Computed values

Compound; Space group; Case; Theory; Result
Ga8Sn; I4/mmm; -; SevenNet-0 (machine-learned potential); bulk modulus K 45 GPa
Sr2Mg2Sb3; #2; neutral Sr vacancy (V_Sr) (11-fold site), supercell size: 28 atoms; r²SCAN; "average outward relaxation of the first-neighbor shell around the defect -0.001 Å; largest atomic shift in the host crystal 0.166 Å"